First-principles data

## S-substituted N dangling bond (three Ga back-bonds) near the SiO2/polar GaN interface, in the GaN, 1.1 Å away from interface 2 with SiO2, nitrogen face (000-1)
HSE06 hybrid DFT results
remark: one site in one model; one charge is only metastable; the carrier is trapped on other atoms nearby; this method missed its lab check
E(+2/+1) − EV, with EV of GaN: -0.37 eV

## hydroxylated m-ZrO2(-111) with 2.3 terminal OH, 2.3 bridging OH and 2.3 H2O per nm², C atom (in C9H24HfN3; bonded to 3 H and C; one of 3 alike) of the adsorbed product of the step O-H* + Hf(NEtMe)4 → O-Hf(NEtMe)3* + HNEtMe, θ = 0.75 nm⁻²
r2SCAN on r2SCAN+rVV10 geometries results
remark: the product may have lower forms
ground-state QTAIM charge of C: 0.04 e
net Bader charge of the core-ionized carbon atom, core-hole charge included: -1.08 e
Bader electrons gained by the adsorbate upon core-hole creation (overestimates the charge transfer): 0.12
spread of the C 1s initial-state shifts across like atoms (highest minus lowest): 0.25 eV

## the reaction Ti(CH3)Cl3* → Ti(CH2)Cl3* + H* on Al-terminated Al3Ti(110) precovered with 7.1 CH3 per nm², 1.4 nm² cell
r2SCAN+rVV10//rev-vdW-DF2 results
remark: the same calculation in rev-vdW-DF2 missed its lab check on clean surfaces' barriers; the layer has a lower arrangement that the search missed; the layer rearranges into a higher form than its reference, and a lower one may exist; the search may have missed a lower arrangement of the layer; the layer is metastable; a lower path may have been missed
Ea,app (from the gas-phase reactant): 1.59 eV

## *Ir(CH2CHCHCH2) + *O → *Ir(CH2CHCHCH) + *OH on Ir(100)
rev-vdW-DF2 results
remark: this method missed its lab check
energy barrier measured from the isolated adsorbed reactants: 1.07 eV

## OH-containing amorphous SiO2 (OH/Si molar ratio 1/6, cell composition Si36O75H6), reaction Si-O + H2S → Si-SH + H-O of one molecule with one Si-O bond, site selected as typical, Si–O distance 1.61 Å, first shell of 4 O for the attacked Si and 2 Si for the leaving O, Si–O–Si = 156°
transition-state theory on r2SCAN+rVV10 results
remark: not checked against measurements; the glass is a bond-switching model; no tunnelling or back reaction
log10 of the attempt frequency in s⁻¹ at 900 °C, including the zero-point energy factor: 12.8

## α-quartz silicon(IV) oxide [No. 154], Mg substitutional on Si adjacent to a Sn substitutional on Si, ground-state structure at each charge state q
HSEsol results
remark: not checked against measurements
lowest principal value of the defect elastic dipole, q = -2, Fermi energy at the valence-band maximum (expansion positive): -0.7 eV
intermediate principal double-force moment of the defect (elastic dipole, positive = expansive), charge -2, Fermi level at the top of the valence band: 4.8 eV
largest principal value of the elastic dipole tensor in charge state -2 with the Fermi level at the VBM (positive for lattice expansion): 10.4 eV

## surface reaction OH(a) → H(a) + O(a) on Si-terminated HfSi(210), indexed with b < c < a
optB88-vdW//rev-vdW-DF2 results
remark: the same calculation in rev-vdW-DF2 missed its lab check
activation barrier relative to the adsorbed reactant: 1.18 eV

## conversion of Al(C2H5)* + H* to Al* + C2H6* over NiAl(100) with Al termination
rev-vdW-DF2 results
stretched Al-C bond length in the TS geometry (bond breaking): 2.21 angstrom
r(C···H) of the newly forming bond in the transition structure: 1.52 angstrom
magnitude of the TS imaginary frequency with the slab atoms held fixed: 1377 cm⁻¹
q_Bader(ads) at the TS: -0.37 e
ZPVE correction to the forward barrier height: -0.03 eV